Calculated properties

DFT (r2SCAN) run on LaZrCo2Si2 (space group P-3m1), -3% biaxial strain in the (0001) plane, other dimensions held finished: lowest optical phonon at the zone centre (negative if imaginary) = 72.55 cm⁻¹
DFT (PBEsol) run on YZrSb (space group P4/nmm) finished: elastic constant C33 = 169.3 GPa, elastic constant C44 = 46.99 GPa, Drude plasma energy (mean over directions) = 3.403 eV, Drude plasma energy (in the basal plane) = 3.897 eV, Drude plasma energy (along c) = 2.086 eV, resistivity times mean free path, ρλ (mean over directions) = 14.48 10⁻¹⁶ Ω m²
DFT (r2SCAN) run on Na₂In₂S₃Te (space group No. 5) finished: bulk modulus = 27 GPa
r2SCAN+rVV10 run on Zr3SSeTe4 (space group P3m1) finished: elastic constant C33 = 35.46 GPa, elastic constant C44 = 11.82 GPa, Poisson's ratio (Hill average) = 0.219
DFT (r2SCAN) run on HfTiNb2Se8 (space group C2/m) (remark: doubtful: it includes the strain energy of another functional's geometry) finished: formation energy = -1.16 eV/atom
rVV10 run on HfV₄Se₁₀ (space group No. 164) finished: net magnetic moment = 0.28 μB/atom
DFT (LDA) run on Ru₂NiPdP₂ (space group No. 115) (remark: doubtful) finished: density of states within about 0.4 eV of the Fermi level = 0.513 states/eV per atom
DFT (PBEsol) run on InGa2Sb3 (space group Imm2) finished: elastic Debye temperature = 229.4 K
DFT (PBEsol) run on Ta₃V (space group No. 63) finished: volume = 16.6 Å³/atom
WC run on La₅ScRh₂Zn₄ (space group No. 107) (remark: doubtful: it includes the strain energy of another functional's geometry) finished: formation energy = -0.33 eV/atom
SOGGA run on TaNb₂Au₆In₃ (space group No. 65) finished: density of states within about 0.4 eV of the Fermi level = 0.432 states/eV per atom
DFT (LDA) run on BSiGeP (space group No. 9) finished: highest zone-centre vibration of the computed cell = 765.2 cm⁻¹, energy of mixing from BSi2P and BGe2P in the I-42d structure = 0.900 meV/atom